Calculated properties

Calculations on the splitting of surface-bound HCOOH into surface-bound COOH and H on the ruthenium (0001) surface already carrying 1.3 ethylcyclopentadienyl ligands per square nanometer (periodic surface cell of 1.59 square nanometres) with rev-vdW-DF2 yield a C-H bond length in the transition state (breaking bond) of 1.35 Å, an absolute value of the transition-state imaginary frequency, frozen slab of 267 1/cm, a q_Bader(ads) at the TS of -0.60 e and a zero-point vibrational energy correction to the forward reaction barrier of -0.12 eV.
With rev-vdW-DF2, we obtain for the reaction Rh(acac)(cod)* → Rh(CH3C(O)CHC(CH2)O)(cod)* + H* on Rh(111) precovered with 5.1 H per nm² (1.57 nm² cell, acac: acetylacetonate, cod: 1,5-cyclooctadiene) a C-H bond length in the transition state (breaking bond) of 1.40 Å, an absolute value of the transition-state imaginary frequency, frozen slab of 684 1/cm, a q_Bader(ads) at the TS of -0.24 e and a zero-point vibrational energy correction to the forward reaction barrier of -0.15 eV.
With rev-vdW-DF2, we obtain for cleavage of hydrogen from surface-bound CH₃N, with CH₂N and H both staying adsorbed, on NiSi₂(111) terminated by silicon a C-H bond length in the transition state (breaking bond) of 1.47 Å, an absolute value of the transition-state imaginary frequency, frozen slab of 874 1/cm, a q_Bader(ads) at the TS of -1.19 e and a zero-point vibrational energy correction to the forward reaction barrier of -0.18 eV.
Calculations on the surface reaction CHCHCHC_ads → CHCHCC_ads + H_ads on IrAl(110), Al/Ir termination with rev-vdW-DF2 yield a C-H bond length in the transition state (breaking bond) of 1.49 Å, an absolute value of the transition-state imaginary frequency, frozen slab of 1307 1/cm, a q_Bader(ads) at the TS of -1.14 e and a zero-point vibrational energy correction to the forward reaction barrier of -0.18 eV.
With rev-vdW-DF2, we obtain for scission of chemisorbed CH₃NH into adsorbed CH₂NH and adsorbed H on CsCl-type RuSi(110) with Ru/Si termination a C-H bond length in the transition state (breaking bond) of 1.57 Å, an absolute value of the transition-state imaginary frequency, frozen slab of 748 1/cm, a q_Bader(ads) at the TS of -0.76 e and a zero-point vibrational energy correction to the forward reaction barrier of -0.14 eV.
With rev-vdW-DF2, we obtain for the elementary step CH₃C(N)CH₂O* + * → CH₃C(N)CHO* + H* on Cu(111) a C-H bond length in the transition state (breaking bond) of 1.57 Å, an absolute value of the transition-state imaginary frequency, frozen slab of 872 1/cm, a q_Bader(ads) at the TS of -1.02 e and a zero-point vibrational energy correction to the forward reaction barrier of -0.19 eV.
With rev-vdW-DF2, we obtain for cleavage of hydrogen from surface-bound CH₃CH₂CH, with CH₃CH₂C and H both staying adsorbed, on RuAl(100) terminated by aluminum a C-H bond length in the transition state (breaking bond) of 1.94 Å, an absolute value of the transition-state imaginary frequency, frozen slab of 590 1/cm, a q_Bader(ads) at the TS of -1.75 e and a zero-point vibrational energy correction to the forward reaction barrier of -0.15 eV.
With rev-vdW-DF2, we obtain for the elementary step CHNC(CH₃)NC* → CNC(CH₃)NC* + H* at the Co/Si-terminated (100) surface of CoSi a C-H bond length in the transition state (breaking bond) of 1.42 Å, an absolute value of the transition-state imaginary frequency, frozen slab of 337 1/cm, a q_Bader(ads) at the TS of -0.99 e and a zero-point vibrational energy correction to the forward reaction barrier of -0.15 eV.